Computed values

Stillinger-Weber (force field) run on Cd2Hg2SSeTe2 in Pmm2 finished: min. optical phonon freq. at Γ (imag. as negative) = 51.48 cm-1
LDA run on KHF2 in I4/mcm, +1.5% uniaxial strain along [100], other dimensions held finished: min. optical phonon freq. at Γ (imag. as negative) = 103.5 cm-1, average high-frequency dielectric constant = 2.016, directionally averaged long-wavelength refractive index = 1.420 [measured: unstrained KHF2 (I4/mcm): refractive index 1.352 (at 589 nm, middle principal value)]
SevenNet-0+D3(BJ) (machine-learned potential) run on MgZrTa2O8 in Cm finished: min. optical phonon freq. at Γ (imag. as negative) = 76.51 cm-1
PBEsol run on rhombohedral SrMgSe₂ in R3̄m, no. 166, -1.5% (0001) biaxial strain finished: min. optical phonon freq. at Γ (imag. as negative) = 118.2 cm-1
MACE-MPA-0 (machine-learned potential) run on tetragonal NaSnP in P4/nmm, no. 129 finished: min. optical phonon freq. at Γ (imag. as negative) = -46.78 cm-1
MACE-MPA-0 (machine-learned potential) run on tetragonal CrAlHfN₃ in I4mm, no. 107 finished: min. optical phonon freq. at Γ (imag. as negative) = 121.8 cm-1
GFN1-xTB (tight binding) run on monoclinic Ga₃AlAs₃Bi in Pm, no. 6 finished: min. optical phonon freq. at Γ (imag. as negative) = -26.93 cm-1
PET-OMat-S (machine-learned potential) run on orthorhombic TlGaPAs in Pmm2, no. 25 finished: min. optical phonon freq. at Γ (imag. as negative) = 43.34 cm-1
PET-OMat-S (machine-learned potential) run on hexagonal ordered W₀.₅Mo₀.₅N in P6₃/mmc, no. 194, +1.5% biaxial strain in (0001), no Poisson relaxation finished: min. optical phonon freq. at Γ (imag. as negative) = 71.31 cm-1
PET-OMAD-S (machine-learned potential) run on w-BN in P6₃mc, no. 186, -0.75% (0001) biaxial strain finished: min. optical phonon freq. at Γ (imag. as negative) = 447.9 cm-1
SevenNet-l3i5 (machine-learned potential) run on tetragonal Sr₂PbTiO₆ in P4mm, no. 99 finished: min. optical phonon freq. at Γ (imag. as negative) = 54.96 cm-1
r2SCAN+D3(BJ)-ATM run on InS in P63mc finished: min. optical phonon freq. at Γ (imag. as negative) = 13.15 cm-1